First-principles data

With PW6B95-D3(BJ)//ωB97X-D3(BJ), we obtain for the vapor-phase conversion of RhCl3 and CH3 into RhCl2 and CH3Cl by an abstraction mechanism (remark: the same calculation in ωB97M-V missed its lab check on activation energies; a ground state's spin is unsure) a transition-state enthalpy at 298 K (relative to the separated reactants, doublet path, step 1 of 2) of -84.8 kJ/mol.
Calculations on the gas-phase silylation Rh(CH2CHCH2)(CO)2 + Si2H6 → Rh(SiH3)(CO)2 + SiH3CH2CHCH2 with r²SCAN-D4//ωB97X-D3(BJ) (remark: not checked against measurements) yield a transition-state enthalpy at 298 K (relative to the separated reactants, singlet path, step 1 of 2) of 25.9 kJ/mol.
With PW6B95-D3(BJ)//ωB97X-D3(BJ), we obtain for the gas-phase ligand exchange SiCl4 + AlH(CH3)2 → SiHCl3 + Al(CH3)2Cl (remark: not checked against measurements) a transition-state enthalpy at 298 K (relative to the separated reactants, singlet path, step 1 of 2) of -7.3 kJ/mol.
With PW6B95-D3(BJ)//ωB97X-D3(BJ), we obtain for the gas-phase silylation reaction RhCl(CO)<sub>2</sub> + Si<sub>2</sub>Cl<sub>6</sub> → Rh(SiCl<sub>3</sub>)(CO)<sub>2</sub> + SiCl<sub>4</sub> (remark: not checked against measurements) a transition-state enthalpy at 298 K (relative to the separated reactants, singlet path, step 1 of 2) of -21.3 kJ/mol.